Simulation summary

Calculations on γ-In2S3 [P-3m1] with r2SCAN meta-GGA yield a density-of-states mass of the electrons of 0.70 mₑ, an electron mass in the lightest direction of 0.28 mₑ, an electron mass in the heaviest direction of 0.41 mₑ, an electrons' distance to the next band at their edge of 3.17 eV, a density-of-states mass of the holes of 6.02 mₑ and a hole mass in the lightest direction of 0.41 mₑ.
Calculations on monoclinic PbLaAlS4 [P21] (wavelength: 1550) with at 1550 nm, r2SCAN carried to HSE06's gap by Miller's rule yield a largest phase-matched effective d at 1550 nm of 15.09 pm/V, a phase-matched d²/n³ at 1550 nm of 14.84 pm²/V², a powder's d at 1550 nm of 12.90 pm/V and a largest d for like polarisations at 1550 nm of 17.41 pm/V.
Calculations on tetragonal BiCuOS [P4/nmm] with r2SCAN meta-GGA yield a mean electron mass of 0.32 m_e.
Calculations on orthorhombic CaI2 [Pnnm] with HSE06 hybrid DFT yield a calculated least direct gap of 4.54 eV.
With r2SCAN+rVV10, we obtain for PtInGa [F-43m] a width of the hyperbolic range of photon energy of 0.00 eV, a chroma C* of 33, a lightness L* of 86, a redness a* of 1, a yellowness b* of 33 and a least plasma energy over polarisations of 8.14 eV.
With r2SCAN with independent particles and HSE06's gap, where absorption reaches 1 per μm, we obtain for monoclinic AcTeBr [P21/c] (remark: by direct transitions alone, 0.05 eV above the indirect gap) a photon energy at which absorption reaches 1 per μm of 2.94 eV.
With r2SCAN, of the electrons alone, at long wavelengths, we obtain for cubic LiZnSb a refractive index of 3.850 and a birefringence of 0.000.
Calculations on InCl3 [P63/mcm] with r2SCAN+rVV10 yield a highest vibration at Γ, without the longitudinal shift of 325 cm⁻¹, a strongest Raman line between 120 and 400 cm⁻¹ of 300 cm⁻¹, a scattering efficiency of the strongest Raman line between 120 and 400 cm⁻¹ of 379.3 10⁻⁹ per cm and steradian, a scattering efficiency of all the Raman lines between 120 and 400 cm⁻¹, longitudinal ones aside of 498.1 10⁻⁹ per cm and steradian and a share of the strongest Raman line between 120 and 400 cm⁻¹ in the area of all above 50 cm⁻¹, longitudinal ones aside of 76 %.